| compound | case | functional | remark | result |
|---|---|---|---|---|
| Fm3̄m Ca(100) on top of I4̄2m Cu₂ZnGeSe₄(001) | - | r2SCAN+rVV10 | this method failed a lab check: work of separation | work of separation 3.48 J/m^2 |
| Cm ScAl₃N₄(010) on top of Fm3̄m Ag(111) | - | r2SCAN+rVV10 | an idealized interface; this method failed its lab check | reciprocal of the frozen-ion interface capacitance per unit area -1.1 m²/F; additional equivalent oxide thickness (EOT) with clamped ions -0.4 angstrom |
| F4̄3m BP(111)B on top of R3m MoS₂(0001) | - | r2SCAN+rVV10 | - | work of separation 0.46 J/m^2; shortest interfacial contact distance 3.28 angstrom; potential step due to the interface dipole 0.22 eV |
| Pnma ZrGe(110) on F-43m ZnSe(110) | - | r2SCAN+rVV10 | this method failed a lab check: work of separation | work of separation 1.06 J/m^2 |
| substitutional Ga on the Si site at the type-A NiSi₂/Si(111) interface | 1.95×10¹⁴ per cm² | r²SCAN | an idealized interface; this method failed its lab check | energy to move the dopant from the main interface site to the Si site in the third atomic layer of NiSi₂ 0.00 eV; energy for Si-site substitution in the NiSi₂ interior with respect to the main interfacial site -0.45 eV |
| Sn₀.₈Dy₀.₂O₁.₉ gate dielectric on GaN | - | r²SCAN | a learned potential made the glass | gate insulator density ρ_ins 6.644 g cm⁻³; ε_inf (insulator) 4.020 |
| α-Ga₂O₃(0001)/RhIn interface | - | r²SCAN | - | specific interfacial energy 0.63 J/m^2 |
| Fddd TiGe₂(010) on top of Pm3̄m TmMg(100) | - | r2SCAN+rVV10 | - | work of separation 3.00 J/m^2; shortest interfacial contact distance 2.69 angstrom; Φ(TiGe₂) − Φ(TmMg) 1.58 eV |
| interface of Ge with Zn₀.₉₃₇₅Hg₀.₀₆₂₅Se on Ge(110) | - | HSE06 + spin-orbit coupling | - | valence band offset ΔEv (positive if lower in Zn0.9375Hg0.0625Se) 1.395 eV; computed band gap of Ge 0.716 eV; computed band gap of Zn0.9375Hg0.0625Se 2.078 eV |
| Pnma LaYO₃(100) on top of P6₃/mmc WSe₂(0001) | - | r2SCAN+rVV10 | - | work of separation 0.45 J/m^2; shortest interfacial contact distance 3.03 angstrom; potential step due to the interface dipole 0.00 eV |
| Se in place of Si at the interface of TiSi(010) on Si(110) | 1.59×10¹⁴ per cm² | HSE | the contact is strongly strained; an idealized interface; the same calculation in r2SCAN failed its lab check | solute segregation energy ΔE_seg referenced to a bulk-like site in Si -2.55 eV; E_seg (relative to bulk TiSi) -1.84 eV; solute partitioning energy from silicon into TiSi -0.70 eV |
| amorphous Hf2Sc2O7 on GaN | - | dielectric-dependent PBE0 | a learned potential made the glass | computed insulator band gap 6.078 eV |